formula, symmetry, case, functional, remark, result
perovskite strontium germanate, -, -, ensemble Monte Carlo (on r2SCAN's valleys corrected by HSE06), with imaginary phonons left out, electron peak velocity v_peak 3.01 10⁷ cm/s; field strength at which the electron drift velocity rises to 90% of its maximum 270 kV/cm; Monte Carlo electron mobility along the field 450 cm² V⁻¹ s⁻¹; ensemble-averaged electron energy at a field strength of 300 kV/cm 0.427 eV; electron ⟨v⟩ over the first 50 nm travelled at F = 300 kV/cm 2.69 10⁷ cm/s; electron drift velocity v_d at E = 300 kV/cm 2.89 10⁷ cm/s
AlGa2N3, "Imm2, no. 44", "bands: hse06, direction: fastest, kelvin: 300, field: 300, length: 50, height: 1.72", "ensemble Monte Carlo (on r2SCAN's valleys corrected by HSE06, with an input set by hand)", with an input chosen by hand, electron peak velocity v_peak 3.02 10⁷ cm/s; field strength at which the electron drift velocity rises to 90% of its maximum 180 kV/cm; electron peak-velocity field 250 kV/cm; (v_peak − v_d(2E_peak))/v_peak for electrons 27 %; electron drift velocity v_d at E = 300 kV/cm 2.93 10⁷ cm/s; ensemble-averaged electron energy at a field strength of 300 kV/cm 0.937 eV
β-gallium oxide, -, "bands: hse06, direction: fastest, kelvin: 300, field: 20, length: 50, mass: 0.4, deformation: 0.66", "ensemble Monte Carlo (on r2SCAN's valleys corrected by HSE06, with an input set by hand)", with an input chosen by hand, electron peak velocity v_peak 2.15 10⁷ cm/s; field strength at which the electron drift velocity rises to 90% of its maximum 520 kV/cm; electron peak-velocity field 680 kV/cm; (v_peak − v_d(2E_peak))/v_peak for electrons 32 %; electron drift velocity v_d at E = 20 kV/cm 0.256 10⁷ cm/s; ensemble-averaged electron energy at a field strength of 20 kV/cm 0.041 eV
Ca2Sb2O7, Imma, "bands: hse06, direction: fastest, kelvin: 300, field: 100, length: 50, mass: 0.4", "ensemble Monte Carlo (on r2SCAN's valleys corrected by HSE06, with an input set by hand)", with an input chosen by hand, electron peak velocity v_peak 1.856 10⁷ cm/s; field strength at which the electron drift velocity rises to 90% of its maximum 630 kV/cm; electron drift velocity v_d at E = 100 kV/cm 0.56 10⁷ cm/s; ensemble-averaged electron energy at a field strength of 100 kV/cm 0.046 eV; electron ⟨v⟩ over the first 50 nm travelled at F = 100 kV/cm 0.54 10⁷ cm/s; Monte Carlo electron mobility along the field 68 cm² V⁻¹ s⁻¹
ZnKAs, "P6_3/mmc, no. 194", "bands: hse06, direction: fastest, kelvin: 300, field: 100, length: 50", ensemble Monte Carlo (on r2SCAN's valleys corrected by HSE06), -, electron peak velocity v_peak 1.82 10⁷ cm/s; field strength at which the electron drift velocity rises to 90% of its maximum 10 kV/cm; electron peak-velocity field 14 kV/cm; (v_peak − v_d(2E_peak))/v_peak for electrons 34 %; electron drift velocity v_d at E = 100 kV/cm 0.58 10⁷ cm/s; ensemble-averaged electron energy at a field strength of 100 kV/cm 0.653 eV
K2NiF4-type strontium orthotitanate, -, -, ensemble Monte Carlo (on r2SCAN's valleys corrected by HSE06), still rising where the simulation ends, electron peak velocity v_peak 1.44 10⁷ cm/s
HfSrP2, "I-42d, no. 122", "bands: hse06, direction: fastest, kelvin: 300, field: 100, length: 50", ensemble Monte Carlo (on r2SCAN's valleys corrected by HSE06), with imaginary phonons left out, electron peak velocity v_peak 0.456 10⁷ cm/s; field strength at which the electron drift velocity rises to 90% of its maximum 200 kV/cm; (v_peak − v_d(2E_peak))/v_peak for electrons 14 %; electron drift velocity v_d at E = 100 kV/cm 0.28 10⁷ cm/s; ensemble-averaged electron energy at a field strength of 100 kV/cm 0.056 eV; electron ⟨v⟩ over the first 50 nm travelled at F = 100 kV/cm 0.28 10⁷ cm/s
Zn4BeS5, I-4, "bands: hse06, direction: fastest, kelvin: 300, field: 100, length: 50", ensemble Monte Carlo (on r2SCAN's valleys corrected by HSE06), -, electron peak velocity v_peak 1.56 10⁷ cm/s; field strength at which the electron drift velocity rises to 90% of its maximum 58 kV/cm; (v_peak − v_d(2E_peak))/v_peak for electrons 16 %; electron drift velocity v_d at E = 100 kV/cm 1.51 10⁷ cm/s; ensemble-averaged electron energy at a field strength of 100 kV/cm 0.285 eV; electron ⟨v⟩ over the first 50 nm travelled at F = 100 kV/cm 1.779 10⁷ cm/s